Relaxed structures from a DFT study of Ga at the Σ19 (116)[1-10] symmetric tilt grain boundary in bcc Mo

They can include metastable forms and reference structures, such as a clean host or a free molecule. Learned potentials proposed many of the starting structures, and made any amorphous part.

A slab (GaMo107), relaxed in r2SCAN with the first 14 atoms held:
108
Lattice="4.4559 6.867 0 -4.4559 6.867 0 0 0 39.98" pbc="T T F"
Mo -1.113 6.954 18.646
Mo 3.343 6.954 18.646
Mo 1.115 4.88 19.193
Mo 1.115 11.747 19.193
Mo -1.113 2.616 19.312
Mo -1.113 9.483 19.312
Mo 1.115 2.745 20.704
Mo -1.113 4.949 20.741
Mo 1.115 9.612 20.704
Mo -1.113 11.816 20.741
Mo -3.341 7.062 21.288
Mo 1.115 7.062 21.288
Mo -1.113 2.389 22.086
Mo -1.113 9.256 22.086
Mo -1.113 4.183 6.502
Mo -1.113 11.05 6.501
Mo 1.115 1.938 7
Mo 1.115 8.805 7
Mo -1.113 6.529 7.425
Mo 3.343 6.529 7.425
Mo 1.115 4.439 7.797
Mo 1.115 11.306 7.797
Mo -1.112 2.321 8.277
Mo -1.112 9.187 8.277
Mo -3.34 7.008 8.817
Mo 1.115 7.008 8.817
Mo -1.113 4.848 9.398
Mo -1.113 11.715 9.398
Mo 1.115 2.68 9.898
Mo 1.115 9.547 9.898
Mo -1.113 7.367 10.407
Mo 3.343 7.367 10.407
Mo -3.341 5.195 10.885
Mo 1.115 5.195 10.885
Mo -1.113 3.016 11.396
Mo -1.113 9.883 11.396
Mo -3.341 7.715 11.908
Mo 1.115 7.715 11.908
Mo -1.113 5.553 12.441
Mo 3.343 5.553 12.441
Mo 1.115 3.392 12.954
Mo 1.115 10.259 12.954
Mo -1.113 8.08 13.437
Mo 3.343 8.08 13.437
Mo -3.341 5.921 13.975
Mo 1.115 5.921 13.975
Mo -1.113 3.748 14.47
Mo -1.113 10.615 14.47
Mo -3.341 8.435 14.959
Mo 1.115 8.435 14.959
Mo -1.113 6.269 15.512
Mo 3.343 6.269 15.511
Mo 1.115 4.115 16.023
Mo 1.115 10.982 16.023
Mo -1.113 1.903 16.448
Mo -1.113 8.77 16.449
Mo -3.341 6.63 17.088
Mo 1.115 6.63 17.088
Mo -1.113 4.503 17.548
Mo -1.113 11.37 17.549
Mo 1.115 2.261 17.933
Mo 1.115 9.128 17.933
Mo 1.115 4.637 22.429
Mo 1.115 11.504 22.429
Mo -1.113 6.747 22.876
Mo 3.343 6.747 22.875
Mo 1.115 2.02 23.543
Mo 1.114 8.887 23.543
Mo -1.113 4.236 23.958
Mo -1.113 11.101 23.963
Mo -3.342 6.386 24.459
Mo 1.115 6.386 24.459
Mo -1.113 8.546 25.03
Mo 3.342 8.545 25.035
Mo 1.116 3.865 25.506
Mo 1.113 10.732 25.506
Mo -1.114 6.036 26.005
Mo 3.342 6.036 26.002
Mo -3.341 8.195 26.543
Mo 1.113 8.195 26.543
Mo -1.114 3.502 27.026
Mo -1.114 10.366 27.049
Mo -3.341 5.667 27.542
Mo 1.113 5.667 27.541
Mo -1.114 7.821 28.071
Mo 3.342 7.823 28.082
Mo 1.12 3.129 28.575
Mo 1.108 9.996 28.575
Mo -1.114 5.302 29.092
Mo 3.342 5.306 29.093
Mo -3.346 7.481 29.57
Mo 1.117 7.481 29.57
Mo -1.114 2.809 30.079
Mo -1.114 9.636 30.131
Mo 1.111 4.966 30.59
Mo 1.117 11.833 30.59
Mo -1.114 7.092 31.152
Mo 3.342 7.112 31.166
Mo 1.085 2.435 31.67
Mo 1.143 9.302 31.67
Mo -1.114 11.468 32.142
Mo -1.114 4.532 32.214
Mo -3.312 6.648 32.565
Mo 1.083 6.648 32.565
Mo -1.114 2.072 32.973
Ga -1.114 8.914 33.133
Mo 1.178 4.236 33.451
Mo 1.048 11.103 33.451

A slab (GaMo108), relaxed in r2SCAN with the first 14 atoms held:
109
Lattice="4.4559 6.867 0 -4.4559 6.867 0 0 0 39.98" pbc="T T F"
Mo -1.113 6.954 18.646
Mo 3.343 6.954 18.646
Mo 1.115 4.88 19.193
Mo 1.115 11.747 19.193
Mo -1.113 2.616 19.312
Mo -1.113 9.483 19.312
Mo 1.115 2.745 20.704
Mo -1.113 4.949 20.741
Mo 1.115 9.612 20.704
Mo -1.113 11.816 20.741
Mo -3.341 7.062 21.288
Mo 1.115 7.062 21.288
Mo -1.113 2.389 22.086
Mo -1.113 9.256 22.086
Mo -1.113 4.173 6.502
Mo -1.113 11.04 6.502
Mo 1.115 1.929 7
Mo 1.115 8.796 7
Mo -1.113 6.519 7.425
Mo 3.343 6.519 7.425
Mo 1.115 4.429 7.796
Mo 1.115 11.296 7.796
Mo -1.113 2.311 8.277
Mo -1.113 9.178 8.277
Mo -3.341 6.998 8.817
Mo 1.115 6.998 8.817
Mo -1.113 4.839 9.398
Mo -1.113 11.706 9.398
Mo 1.115 2.671 9.898
Mo 1.115 9.538 9.898
Mo -1.113 7.358 10.407
Mo 3.343 7.358 10.407
Mo -3.341 5.186 10.885
Mo 1.115 5.186 10.885
Mo -1.113 3.008 11.397
Mo -1.113 9.875 11.397
Mo -3.341 7.707 11.908
Mo 1.115 7.707 11.908
Mo -1.113 5.546 12.441
Mo 3.343 5.546 12.441
Mo 1.115 3.385 12.954
Mo 1.115 10.252 12.954
Mo -1.113 8.073 13.437
Mo 3.343 8.073 13.437
Mo -3.341 5.915 13.975
Mo 1.115 5.915 13.975
Mo -1.113 3.742 14.47
Mo -1.113 10.609 14.47
Mo -3.341 8.429 14.96
Mo 1.115 8.429 14.959
Mo -1.113 6.264 15.511
Mo 3.343 6.264 15.511
Mo 1.115 4.111 16.024
Mo 1.115 10.977 16.024
Mo -1.113 1.899 16.449
Mo -1.113 8.766 16.449
Mo -3.341 6.627 17.088
Mo 1.115 6.627 17.088
Mo -1.113 4.5 17.548
Mo -1.113 11.367 17.548
Mo 1.115 2.259 17.934
Mo 1.115 9.125 17.933
Mo 1.115 4.637 22.433
Mo 1.115 11.505 22.432
Mo -1.113 6.749 22.876
Mo 3.343 6.749 22.876
Mo 1.115 2.022 23.545
Mo 1.115 8.889 23.543
Mo -1.114 4.236 23.962
Mo -1.112 11.103 23.962
Mo -3.341 6.387 24.461
Mo 1.115 6.385 24.461
Mo -1.114 8.546 25.034
Mo 3.344 8.546 25.034
Mo 1.115 3.864 25.512
Mo 1.115 10.731 25.511
Mo -1.113 6.035 26.005
Mo 3.343 6.035 26.005
Mo -3.341 8.195 26.546
Mo 1.115 8.193 26.537
Mo -1.114 3.507 27.031
Mo -1.112 10.374 27.031
Mo -3.341 5.672 27.537
Mo 1.115 5.669 27.541
Mo -1.114 7.825 28.079
Mo 3.344 7.825 28.079
Mo 1.115 3.128 28.589
Mo 1.115 9.997 28.579
Mo -1.114 5.302 29.101
Mo 3.344 5.303 29.101
Mo -3.341 7.464 29.593
Mo 1.115 7.468 29.562
Mo -1.121 2.783 30.09
Mo -1.105 9.65 30.09
Mo 1.115 4.973 30.596
Mo 1.115 11.813 30.582
Mo -1.123 7.111 31.171
Mo 3.352 7.111 31.171
Mo 1.115 2.444 31.675
Mo 1.115 9.292 31.673
Mo -1.098 4.54 32.178
Mo -1.128 11.407 32.178
Mo 1.115 6.71 32.541
Mo -3.341 6.619 32.602
Mo -1.142 2.077 33.038
Mo -1.084 8.944 33.038
Mo 1.115 4.261 33.501
Mo 1.115 11.077 33.489
Ga 1.117 1.738 34.37
